CdTi<sub>2</sub>S<sub>4</sub> (Fd-3m) by r²SCAN -> modulus of elasticity in shear 26 GPa, Young's modulus 72 GPa
Li<sub>2</sub>V<sub>3</sub>O<sub>5</sub> (P4<sub>2</sub>/m) by r2SCAN+U -> ΔE<sub>f</sub> -2.37 eV atom⁻¹
ordered ZnTe<sub>0.6</sub>Se<sub>0.4</sub> (P1) by r2SCAN+rVV10 -> calculated density 5.60 g/cc, E<sub>hull</sub> (compound itself excluded from the hull) 14 meV per atom, cohesive energy E<sub>c</sub> 2.77 eV atom⁻¹
CaMnNbN<sub>3</sub>(010) slab (Cc) by r²SCAN -> surface energy γ 1.39 J/m^2